Within r²SCAN, a (0001) slab of ι-Ce₇O₁₂ is found to have a r2SCAN energy change on adsorption of CH₄ without dissociation of -0.19 eV. A (001) slab of Ta₆Mo₅Pt (Immm) was studied in r²SCAN, where its r2SCAN energy change on adsorption of CH₄ without dissociation equals -0.05 eV. The (100) surface of Nb3Rh (Pm-3n) was studied in r²SCAN, where its r2SCAN energy change on adsorption of CH₄ without dissociation equals -0.25 eV. A (111) slab of CrB-type tantalum monoboride was studied in r²SCAN, where its r2SCAN energy change on adsorption of CH₄ without dissociation equals -0.29 eV. Within r²SCAN, a (0001) slab of SrRh₆B₄ (P6/mmm) is found to have a r2SCAN energy change on adsorption of CH₄ without dissociation of -0.47 eV. Within r²SCAN, a (001) slab of Dy₂Rh₂In (Immm) is found to have a r2SCAN energy change on adsorption of CH₄ without dissociation of -0.16 eV. The (010) surface of Ca2Ga2O5 (Ima2) was studied in r²SCAN, where its r2SCAN energy change on adsorption of CH₄ without dissociation equals -0.24 eV. Within r²SCAN, a (011̄5) slab of Sm₂Ga₂Se (R3̄m) is found to have a r2SCAN energy change on adsorption of CH₄ without dissociation of -0.19 eV. Within r²SCAN, a (210) slab of YPtZn (Pnma) is found to have a r2SCAN energy change on adsorption of CH₄ without dissociation of -0.25 eV. Within r²SCAN, a (110) slab of chalcopyrite GaSb₀.₅As₀.₅ is found to have a r2SCAN energy change on adsorption of CH₄ without dissociation of -0.08 eV. A (112) slab of CaZn₂AlSi (Imm2) was studied in r²SCAN, where its r2SCAN energy change on adsorption of CH₄ without dissociation equals -0.15 eV. Within r²SCAN, a (110) slab of beta-MnNi is found to have a r2SCAN energy change on adsorption of CH₄ without dissociation of -0.06 eV. A (114) slab of HfMn₂Ga₅ (I4/mmm) was studied in r²SCAN, where its r2SCAN energy change on adsorption of CH₄ without dissociation equals -0.09 eV. Within r²SCAN, a (201̄) slab of Ga₂Ti₇O₆ (C2/m) is found to have a r2SCAN energy change on adsorption of CH₄ without dissociation of -0.13 eV. Within r²SCAN, the (100) surface of Ba6In7O16 (I-43d) is found to have a r2SCAN energy change on adsorption of CH₄ without dissociation of -0.24 eV. A (010) slab of HfPtZn₂ (Cmcm) was studied in r²SCAN, where its r2SCAN energy change on adsorption of CH₄ without dissociation equals -0.06 eV. A (100) slab of ordered Mg₀.₅Cd₀.₅Te (P4̄m2) was studied in r²SCAN, where its r2SCAN energy change on adsorption of CH₄ without dissociation equals -0.23 eV. Within r²SCAN, a (100) slab of Sc₃Ge₂ (P4/mbm) is found to have a r2SCAN energy change on adsorption of CH₄ without dissociation of -0.30 eV. A (111) slab of PuIn₇ (Fm3̄m) was studied in r²SCAN, where its r2SCAN energy change on adsorption of CH₄ without dissociation equals -0.27 eV. Within r²SCAN, a (011) slab of Y₇Pd₂Te₂ (Imm2) is found to have a r2SCAN energy change on adsorption of CH₄ without dissociation of -0.16 eV. Within r²SCAN, the (02-21) surface of YCuAl2 (R-3m) is found to have a r2SCAN energy change on adsorption of CH₄ without dissociation of -0.33 eV. Within r²SCAN, a (100) slab of Y₅Pd₂ (C2/c) is found to have a r2SCAN energy change on adsorption of CH₄ without dissociation of -0.13 eV. Within r²SCAN, a (001) slab of CaCu₂In (Pmma) is found to have a r2SCAN energy change on adsorption of CH₄ without dissociation of -0.11 eV. Within r²SCAN, a (110) slab of Y₁₂Co₆Te (Im3̄) is found to have a r2SCAN energy change on adsorption of CH₄ without dissociation of -0.19 eV. Within r²SCAN, the (110) surface of Yb2Si2O7 (C2/m) is found to have a r2SCAN energy change on adsorption of CH₄ without dissociation of -0.22 eV. Within r²SCAN, a (010) slab of Sr₄FeO₆ (C2/c) is found to have a r2SCAN energy change on adsorption of CH₄ without dissociation of -0.16 eV. Within r²SCAN, a (210) slab of FeB-type titanium monosilicide (Pnma) is found to have a r2SCAN energy change on adsorption of CH₄ without dissociation of -0.16 eV. Within r²SCAN, a (112̄0) slab of ordered CdTe₀.₈S₀.₂ (R3m) is found to have a r2SCAN energy change on adsorption of CH₄ without dissociation of -0.10 eV. A (112̄3) slab of Mg₉Si₅ (P6₃/m) was studied in r²SCAN, where its r2SCAN energy change on adsorption of CH₄ without dissociation equals -0.07 eV. The (110) surface of Y12Ni6Ag (Im-3) was studied in r²SCAN, where its r2SCAN energy change on adsorption of CH₄ without dissociation equals -0.19 eV. The (001) surface of InAsSe (Pnma) was studied in r²SCAN, where its r2SCAN energy change on adsorption of CH₄ without dissociation equals -0.06 eV. The (110) surface of Cu8GeS6 (Pmn21) was studied in r²SCAN, where its r2SCAN energy change on adsorption of CH₄ without dissociation equals -0.13 eV.